First-principles data

* GeSn (Sn content 50%) [Fd3̄m, No. 227], random solid solution: r²SCAN V/N 28.7 Å3/atom
* quartz (SiO₂) [P3₂21, No. 154], Sn_Si–Fᵢ: r²SCAN (remark: Sn_Si–F_i can rearrange into a lower defect; F_i can rearrange into a lower defect) E_bind ((Sn_Si–Fᵢ)⁰ formed from Sn_Si⁰ + Fᵢ⁰, energy released on pairing) 0.59 eV
* CuKS [Pnma, No. 62], point defect K_Cu: r2SCAN+rVV10 with HSE06 band edges (+/0) donor level above the valence band 0.33 eV, (+/0) donor level below the conduction band 2.61 eV
* Ru₂HoSiC [Cmcm, No. 63], (112) slab, terminated by Ru over Si: r²SCAN E_vac − EF 4.17 eV
* Li5La5Si4N12 [P-4b2], N vacancy, site 8i at 0.03 0.33 0.81: r2SCAN with HSE06 band edges 0–0 transition energy for electron capture starting from charge state +2 2.19 eV, relaxation energy for electron capture in charge state +2 0.80 eV, average phonon energy ⟨ħω⟩ for electron trapping at a defect of charge +2 60 meV, lower bound on the Huang–Rhys factor S for electron capture in charge state +2 13.2, classical barrier for electron capture by multiphonon emission at a center of charge +2 0.61 eV, emission peak energy for radiative electron capture in charge state +2 1.40 eV
* Y3Si2O8Cl [Pnma], (010) surface, ending in O over YO, from the bulk band edges: r²SCAN CBM depth below vacuum 2.51 eV
* Zr₂AsTe₂ [R3̄m, No. 166]: r2SCAN+rVV10 exfoliation energy 23.5 meV/Å^2, energy cost per atom of exfoliating a layer 62 meV/atom, single-layer electronic density of states at the Fermi energy 0.32 per eV per atom, work function W of the 2D sheet 5.05 eV, layer thickness d (between outermost atomic centres) 6.72 Å
* Nb₃O₅ [Cc, No. 9], (102) slab, terminated by Nb₃O₅ over Nb₃O₅: r²SCAN surface energy averaged over both terminations 1.43 J/m2, average isotropic surface stress (positive = tensile) -2.0 N/m
* ordered CdTe₀.₅Se₀.₂₅S₀.₂₅ [I4̄2m, No. 121], (110) slab, terminated by Cd₂SeS over Cd₂Te₂, from the bulk band edges: HSE IP 5.83 eV
* MgNaAs [P4/nmm, No. 129], (100) slab, terminated by MgNaAs over MgNaAs: r²SCAN E_surf 0.66 J/m2
* HfZrO4 [Pc], Sr on Hf's site next to W on Hf's site, an ordered alloy: HSE (remark: the host may rearrange around Sr_Hf–W_Hf(+2)) M_tot (q = +2) 0 μB
* AuAsOS [P2₁, No. 4], point defect Se_As, site 2a at 0.45 0.39 0.7: DD-RSH-CAM (+/0) donor level above the valence band 1.46 eV, (+/0) donor level below the conduction band 2.10 eV, (0/-) acceptor level above the valence band 1.77 eV, (0/-) acceptor level below the conduction band 1.79 eV
* AuCoF₆ [P1̄, No. 2], (2̄12) slab, terminated by a half-occupied layer of F over a half-occupied layer of F and F: r2SCAN+U+rVV10 magnetization integrated within the sphere around each topmost Co atom 2.90 μB
* ZrGeO₄ [I4₁/a, No. 88], point defect Ge_Zr: r2SCAN with HSE06 band edges (remark: further charges may be stable) ZPL for capture of a valence-band hole (initial charge state -2) 3.48 eV, reorganisation energy λ for hole capture by a centre of charge -2 1.16 eV, average vibrational quantum for hole capture by a center of charge -2 53 meV, lower-bound Huang-Rhys factor for capture of a hole by the defect with charge -2 21.9, classical activation barrier to radiationless hole capture at a centre of charge -2 1.17 eV, PL peak position for radiative hole capture by the -2 charge state 2.33 eV
* NbCaO₃ [Pnma, No. 62], (010) slab, terminated by CaO over O: r²SCAN E_vac − EF 1.64 eV
* GaInZnO₄ [R3m, No. 160], point defect In_Zn: r2SCAN with HSE06 band edges (remark: further charges may be stable) (+/0) donor level below the conduction band 0.03 eV